First-principles data

Ca3Sn (#176) by PBEsol => volume 30.5 Å³/atom